{"compound": "RuCp2 adsorbed on Ge(100)-(2×1), with one SH and one H on each dimer, and every SH on the same side of the row", "system": "molecular adsorption, coverage 0.78 nm⁻²", "method": "r2SCAN+rVV10", "adsorbate charge state from Bader charge analysis (net charge, electron gain negative) [e]": 0.04, "adsorption-induced vacuum level shift [eV]": -0.42}